DFT results

formula & space group & theory & result \\
\hline
conichalcite calcium copper arsenate hydroxide & - & r²SCAN+U & magnetic moment 0.0 μB per atom \\
orthorhombic Na2CaWF8 & Pmmm, orthorhombic & r²SCAN+U & hole mass (along a) 3.1 m_e; hole mass (along b) 11 m_e; hole mass (along c) 35 m_e \\
C13H9Cu2N3O4 & Pc & r²SCAN + spin-orbit coupling & valence spin splitting 5 meV; conduction spin splitting 0.00 meV \\
monoclinic NiPt3B2 & C2/m, monoclinic & r²SCAN & shear modulus 65.6 GPa; Young's modulus 181 GPa; Poisson ratio 0.38; density 15.2 g/cm³; hydrostatic bulk modulus 246 GPa; universal anisotropy index 3.4 \\